DFT results

Calculations on trigonal Sr3CdNb2O9 [#164] with r²SCAN+rVV10 yield a mean electron effective mass of 0.94 electron masses.

In experiments on unstrained AlAs (zinc blende, F-43m), the electron mass is 0.71 m_e (density-of-states). With DFT (PBE), we obtain for zinc-blende AlAs [#216] (ε_[111] = +0.75%, uniaxial) (remark: doubtful: the result may have an error that comes from the set-up or the analysis) a mean electron effective mass of 0.33 electron masses.

With DFT-LDA, we obtain for CaPbSn2O6 [P4/mmm] a mean electron effective mass of 0.27 electron masses.

Calculations on KMgSb [P4/nmm] (-3% biaxial strain in the (110) plane) with DFT (PBE) yield a mean electron effective mass of 0.28 electron masses.

Calculations on trigonal ordered MoSe1.5Te0.5 [#156] (biaxially strained by -1.2% in the (0001) plane) with PBE+D3(BJ) yield a mean electron effective mass of 0.56 electron masses.

Calculations on tetragonal SrAgSH [#129] (keeping the SrAgSF lattice) with DFT (PBEsol) yield a mean electron effective mass of 0.25 electron masses.

Calculations on t-ZrO2 with GLLB-SC yield a mean electron effective mass of 1.02 electron masses.

Calculations on trigonal MgHg2PbS4 [#156] with PBE+D3 yield a mean electron effective mass of 0.16 electron masses.

Calculations on tetragonal BaFCl [#129] with GLLB-SC yield a mean electron effective mass of 0.55 electron masses.

Calculations on GeSi7C8 [P3m1] with GFN1-xTB (tight binding) yield a mean electron effective mass of 0.50 electron masses.

Calculations on rhombohedral ordered Ba0.5Sr0.5ZrO3 [#160] with DFT-LDA yield a mean electron effective mass of 0.57 electron masses.

Calculations on monoclinic ordered Sn0.5Si0.5O2 [#4] (at 3 GPa) with DFT (PBE) yield a mean electron effective mass of 0.50 electron masses.

Calculations on monoclinic ordered In0.25Al0.75P0.25As0.75 [#6] with DFT (PBEsol) yield a mean electron effective mass of 0.28 electron masses.

With DFT (PBE), we obtain for orthorhombic HgGa2S4 [#40] a mean electron effective mass of 0.22 electron masses.

With DFT (PBEsol), we obtain for a 2D sheet of ordered W0.5Mo0.5S2 (remark: doubtful) a mean electron effective mass of 0.42 electron masses.

With r2SCAN meta-GGA, we obtain for rhombohedral ScAlO3 [#160] a mean electron effective mass of 1.57 electron masses.

Calculations on monoclinic AlCl3 [#12] with PBE+D3 yield a mean electron effective mass of 1.29 electron masses.

Calculations on orthorhombic KScTi2O6 [#38] with r2SCAN meta-GGA (remark: doubtful) yield a mean electron effective mass of 2.12 electron masses.

Calculations on monoclinic BiSbSe3 [#8] with r²SCAN+D3(BJ) yield a mean electron effective mass of 0.13 electron masses.

With DFT (PBE), we obtain for Sc3Al2N5 [R-3m] (+1.6% biaxial strain in the (0001) plane) a mean electron effective mass of 0.35 electron masses.

Calculations on monoclinic MnBr2 [#12] (biaxially strained by +0.8% in the (001) plane) with MS2 (remark: doubtful) yield a mean electron effective mass of 1.85 electron masses.

With PBE+D3(BJ), we obtain for tetragonal ordered AgCl0.5I0.5 [#99] a mean electron effective mass of 0.21 electron masses.

Calculations on orthorhombic AlB3N4 [#25] (at 6 GPa) with vdW-DF2 yield a mean electron effective mass of 0.94 electron masses.

With optB88-vdW, we obtain for monoclinic ordered Si0.5Ge0.5 [#8] (+4.5% [010]/[001] shear strain) (remark: doubtful: the gap is so narrow that the bands may be inverted) a mean electron effective mass of 0.29 electron masses.

With GLLB-SC, we obtain for AgNCO [R3m] a mean electron effective mass of 0.70 electron masses.

With r²SCAN+rVV10, we obtain for SnAsBr [P3m1] a mean electron effective mass of 0.38 electron masses.

Calculations on orthorhombic GeZr3O8 [#25] with DFT-LDA yield a mean electron effective mass of 0.50 electron masses.

Calculations on rhombohedral MnTi2SnO6 [#146] (biaxially strained by +0.5% in the (0001) plane) with DFT (PBEsol) (remark: doubtful: the k-points may have missed a band edge, or a crossing of bands) yield a mean electron effective mass of 2.67 electron masses.

With SCAN, we obtain for karrooite (MgTi2O5) [Cmcm] (+2% biaxial strain in the (100) plane) (remark: doubtful) a mean electron effective mass of 2.00 electron masses.

Calculations on monoclinic TiGe3O8 [#12] (biaxially strained by +1% in the (010) plane) with r²SCAN+rVV10 yield a mean electron effective mass of 1.32 electron masses.

With DFT-LDA, we obtain for monoclinic Cd4SnS6 [#9] a mean electron effective mass of 0.15 electron masses.

With DFT (PBEsol), we obtain for orthorhombic HfWO5 [#31] (ε_[100] = -1%, uniaxial) a mean electron effective mass of 0.67 electron masses.